Computed values

H loss from adsorbed cyclo[CCCHCHCH] to give adsorbed cyclo[CCCCHCH] and adsorbed H on Sc/Si-terminated ScSi(010) (axes ordered c < a < b) by r²SCAN+rVV10//rev-vdW-DF2 (remark: not checked against measurements) => reaction energy (each species adsorbed separately) 0.25 eV
bare Ru(0001) surface, reaction HfI4 → HfI3* + I* at a full inhibitor layer of acetic acid (bound by AcOH → C2H3O2* + ½ H2; 7.6 per nm²), 1.57 nm² surface unit cell by optB88-vdW//r²SCAN+rVV10 (remark: not checked against measurements; the inhibitors move aside, over an unknown barrier) => reaction energy (from the separated reactants to the adsorbed products) -1.08 eV
ring-opening step cyclo[C(CHC)CHCHCHCH]* -> CHCHCHCHCCHC* on the Rh(111) surface by optB88-vdW//rev-vdW-DF2 (remark: not checked against measurements) => reaction energy (each species adsorbed separately) 0.34 eV
MoNBr₃* decomposition to MoNBr₂* + Br* over Mo/N-terminated β-Mo₂N(001) by r²SCAN+rVV10//rev-vdW-DF2 (remark: this method puts whole depositions too far uphill) => reaction energy (each species adsorbed separately) -0.01 eV
SiH₂CH₃* → CH₃* + SiH₂* on Cu(111) by RPBE//rev-vdW-DF2 (remark: not checked against measurements) => reaction energy (each species adsorbed separately) 1.17 eV
WOF₃* → WOF₂* + F* on W(110) by rev-vdW-DF2 (remark: this method puts whole depositions too far uphill) => reaction energy (each species adsorbed separately) 0.15 eV
a-SiO₂ with an OH site density of 4.1 sites/nm², reaction [C2H3O2]* + HfCp2Me2 → Me* + [C2H3O2]Hf(C5H5)2Me (HfCp2Me2 = bis(cyclopentadienyl)dimethylhafnium) at a full inhibitor layer of acetic acid (bound by AcOH + OH* → C2H3O2* + H2O; 3.4 per nm²), 1.45 nm² surface unit cell by HSE06-D3(BJ)//r²SCAN+rVV10 (remark: not checked against measurements; one patch of a glass that a learned potential made; the slab has a lower form) => reaction energy (from the separated reactants to the adsorbed products) -1.72 eV
reaction Hdmap* → dmap* + H* on Al/Ni-terminated NiAl(110), Hdmap: 1-dimethylamino-2-propanol, dmap: 1-dimethylamino-2-propoxide by rev-vdW-DF2 (remark: not checked against measurements) => reaction energy (each species adsorbed separately) -0.75 eV
a-HfO₂ with an OH site density of 6.7 sites/nm², reaction OH* + imidazole → N2C3H3* + H2O, 1.19 nm² surface unit cell by optB88-vdW//r²SCAN+rVV10 (remark: not checked against measurements; one patch of a glass that a learned potential made) => reaction energy (from the separated reactants to the adsorbed products) -0.80 eV, reaction energy (from the separated reactants to the separated products, with the surface annealed) 0.58 eV
the reaction CH3NHCH2* → CH3NHCH* + H* on Ir(111) by rev-vdW-DF2 (remark: not checked against measurements) => reaction energy (each species adsorbed separately) -0.18 eV
reaction H₂* + O* → OH* + H* on Mo(110) by r²SCAN+rVV10//rev-vdW-DF2 (remark: not checked against measurements) => reaction energy (each species adsorbed separately) 0.04 eV
surface decomposition of CH₂CCH* to CHCCH* + H* on the Si termination of TaSi₂(101̄2) by r²SCAN+rVV10//rev-vdW-DF2 (remark: not checked against measurements; the surface itself rearranges) => reaction energy (each species adsorbed separately) -0.12 eV
loss of one Cl atom from adsorbed AlH(CH₃)Cl to the Al/Rh-terminated RhAl(110) surface, leaving AlH(CH₃)* and Cl* by optB88-vdW//rev-vdW-DF2 (remark: this method puts whole depositions too far uphill; a bond is so stretched that an adsorbate may be little more than its pieces) => reaction energy (each species adsorbed separately) 0.12 eV
H-covered Si(001)-(2×1) whose reaction site has one Ge atom directly underneath, reaction H* + H* → H2(g) (recombinative desorption) at the two atoms of one dimer (Si-H and Si-H), surface cell area 2.36 nm² by HSE06-D3(BJ)//r²SCAN+rVV10 (remark: not checked against measurements) => reaction energy (to the separated products) 2.18 eV, reaction energy (to the adsorbed products, before desorption) 2.10 eV, desorption energy of the gaseous product 0.08 eV
the reaction SiF2N(CH3)2* → N(CH3)2* + SiF2* on Si-terminated tetragonal WSi2(112) by r²SCAN+rVV10//rev-vdW-DF2 (remark: not checked against measurements) => reaction energy (each species adsorbed separately) 0.53 eV
CH₂CNC* dissociation into CH₂C* and CN* on the Co/Si-terminated CoSi(100) surface by optB88-vdW//rev-vdW-DF2 (remark: not checked against measurements) => reaction energy (each species adsorbed separately) 0.41 eV